Compound & Symmetry & System & Theory & Remark & Result \\
\hline
amorphous InGaZnO4 & - & reaction In-O + H2O → In-OH + H-O of one molecule with one In-O bond, at one 2.09 Å bond picked as typical, with the attacked In bonded to 5 O, and the leaving O to 1 Ga, 1 Zn and 1 In at angles of 102° and 137° to the bond & r2SCAN+rVV10 & barely checked against measurements; a learned potential made the glass; other bonds change too; probably about 0.2 eV too low, to judge by coupled cluster on molecules; the search is unsure in glasses with a metal; the attacked bond doesn't fully break & transition-state energy (relative to the free gas and the empty glass) 1.10 eV \\
GaAs & F-43m & perfect screw dislocation, Burgers vector 1/2⟨110⟩, line along ⟨110⟩, core structure: glide set, reconstructed with a double period, dipole array with cores 20 Å apart & r²SCAN & the same calculation in HSE06 missed its lab check & highest filled level above the bulk valence band (with a bulk gap of 0.96 eV) 0.14 eV; lowest empty level above the bulk valence band (with a bulk gap of 0.96 eV) 0.79 eV \\
amorphous SiO₂ with 4.1 OH/nm² & - & band of the bend of OH bonded to Si (mixed with the Si-O stretch of OH bonded to Si; motion of the slab's own bonds; the lower in wavenumber of 2 such; one mode per cell) at the reacting site before the step O-SiHCl2* + H2O → O-SiHCl(OH)* + HCl (earlier: SiHCl3 binds at O-H and loses Cl as HCl), lateral cell size 1.5 nm² & rev-vdW-DF2 & such values missed their lab check in r2SCAN+rVV10; one small patch, and a learned potential made the glass & harmonic wavenumber 1042 cm-1 \\
dissociative electron attachment to gas-phase LaBr₂ yielding Br⁻ and LaBr & - & - & PBE0-D3(BJ)//ωB97X-D3(BJ) & not checked against measurements; a ground state's spin is unsure & thermochemical threshold energy at 0 K 1.31 eV \\
clean (110) facet of W & - & reaction WOCl4 → WOCl3* + Cl* at a full inhibitor layer of butanethiol (bound by BuSH → C4H9* + S* + ½ H2; 2.7 per nm²), at a gas pressure of 10 Pa, in a 1.48 nm² simulation cell & transition-state theory on r2SCAN+rVV10 & not checked against measurements; an unconfirmed saddle; each molecule is taken to wait as the bound ion; the inhibitors move aside, over an unknown barrier; the top may be a constrained point on the way into the layer; with estimated vibrations & log10 of the reverse rate constant in s⁻¹ (400 °C) 1.0 \\
amorphous InZnO_x (In/Zn = 1/3) & - & Zn atom (bonded to 4 O; 2.92 Å from the defect) at an O vacancy (charge 0; the missing O was bonded to 2 In and 2 Zn; nearest metals Zn at 1.6 Å, Zn at 1.8 Å, In at 1.9 Å, In at 2.8 Å and Zn at 2.9 Å) & r²SCAN & such values missed their lab check; a learned potential made the glass & quadrupole coupling C_Q of ⁶⁷Zn 34.8 MHz; field-gradient asymmetry η 0.68 \\
amorphous In-Ga-Zn-O (In:Ga:Zn = 2:1:1) & - & O atom (neighbours Zn at 1.92 Å (which has 4 O), In at 2.12 Å (5 O), In at 2.14 Å (6 O), In at 2.56 Å (6 O)), quenched sample no. 2, free of defects, convolved with a 1 eV broadening function, energies calibrated on the observed peak of ZnO & LAK with a full core hole on r2SCAN geometries & such values missed their lab check; a learned potential made the glass & onset of the O K-edge absorption (where the cross-section reaches 0.25 Mb) 531.36 eV; centroid of the O K-edge absorption (over 528 to 548 eV) 538.24 eV; peak energy of the O K-edge absorption (1st of 3 peaks) 533.3 eV; peak energy of the O K-edge absorption (2nd of 3 peaks) 535.7 eV; peak energy of the O K-edge absorption (3rd of 3 peaks) 537.9 eV \\
free-standing (111) slab of polar orthorhombic (Pca21) Hf₀.₅Zr₀.₅O₂ with 2 cation layers & - & polar axis along c, alternating Hf and Zr planes, 1 OH⁻ adsorbed on the positive surface and 1 H⁺ on the negative surface per 45 Å² cell & r2SCAN+rVV10 & not checked against measurements & spacing between cation layers 1 and 2 (counted from the polarization's positive face) 2.956 Å \\
N3≡Ga• dangling bond near the SiO₂/Al₀.₂₅Ga₀.₇₅N polar-face interfaces & - & 0.6 Å into the Al0.25Ga0.75N from interface 1, the metal face, (0001), of Al0.25Ga0.75N against SiO2, total charge +1, reaction: Ga-H + H on an anion → bare Ga + H2 & HSE & one path at one site in one model; not checked against measurements & reverse barrier 0.23 eV \\
hexagonal La2O3 & P-3m1 & Sn on La's site, charge +1, on the O site with 4 La at 2.37 to 2.45 Å, atom: O with 1 Sn at 2.19 Å and 4 La at 2.61 to 2.86 Å, 2.2 Å from the defect & r2SCAN ΔSCF & such values missed their lab check & core-level O 1s binding-energy shift (relative to the same site in the perfect crystal) 0.54 eV; core-level O 1s binding-energy shift (relative to the mean over O's sites in the perfect crystal) 0.28 eV; initial-state part of the O 1s shift (relative to the same site in the perfect crystal) 0.47 eV; final-state (screening) part of the O 1s shift (relative to the same site in the perfect crystal) 0.07 eV \\
HCHO adsorbed on Al₃Sc(111) exposing both Al and Sc atoms & - & - & rev-vdW-DF2 & - & zero-point energy change on adsorption 0.07 eV; net Bader charge on the adsorbate -1.52 e; work function change on adsorption (one adsorbate per 1.16 nm²) -0.17 eV; highest harmonic wavenumber of the adsorbate 2960 cm-1 \\
4H-SiC & - & vanadium on the silicon site next to hydrogen in an interstitial position, 4H polytype, charge 0, Cs symmetry, local vibrational mode: the 2nd highest of 3, a bend or wag of H across its bond to C & PBEsol at r2SCAN's lattice & - & harmonic wavenumber 1369 cm-1 \\
reaction HCl* → Cl* + H* on Co/Si-terminated CoSi(100) precovered with 8.5 Cl per nm² & - & simulation cell of 1.17 nm² in the surface plane & harmonic transition-state theory on r2SCAN+rVV10//rev-vdW-DF2 & the same calculation in rev-vdW-DF2 missed its lab check on clean surfaces' barriers; the surface itself rearranges; the layer rearranges into a higher form than its reference, and a lower one may exist; the slab's lower magnetic state isn't used & log10 of the backward rate constant in s⁻¹ (300 °C, per site at unit coverages) 9.8 \\
gaseous Al(OH2) & - & name: aquaaluminium & ωB97X-D3(BJ) & a structure keeps a stray imaginary mode; the neutral has a lower form & Hirshfeld charge on the Al atom -0.19 e; Hirshfeld charge on the aqua ligand 0.19 e; Hirshfeld spin population on the Al atom 0.95; Hirshfeld spin population on the aqua ligand 0.06 \\
amorphous In-Ga-Zn-O (In:Ga:Zn = 2:2:1) & - & O atom (bonded to 1 In and 2 Ga; 3.42 Å from the defect) at interstitial H (charge -1; as H on metal; nearest metals In at 1.9 Å, In at 2.0 Å, In at 2.2 Å, Zn at 2.9 Å and Ga at 3.2 Å) & HSE06 on r2SCAN geometries & such values missed their lab check; a learned potential made the glass; usually not the lowest form at this charge & quadrupole coupling C_Q of ¹⁷O 5.94 MHz \\
P42/nmc-phase ZrO₂ with 6.25% Y and 6.25% Gd cation substitution, compensated by vacancies on 3.12% of the O sites & - & no applied stress, one SQS realization with cell contents Zr₂₈Y₂Gd₂O₆₂ & GGA-PBEsol & the same calculation in r2SCAN+rVV10 missed its lab check & mean static permittivity (at fixed strain) 36.3; lowest principal static permittivity (at fixed strain) 32.2; middle principal static permittivity (at fixed strain) 36.3; highest principal static permittivity (at fixed strain) 40.3 \\